(010) TiCo6Al5 surface (Cmmm), film 18.1 angstroms in thickness by r2SCAN meta-GGA => mean distance to the nearest neighbour 2.427 Å, distance between the film's outermost nuclei 16.29 Å, shortest distance between two atoms 2.350 Å
(010) Mg2CdSe3 surface (Cc), film 19.0 angstroms in thickness by N12-SX => electron affinity 3.46 eV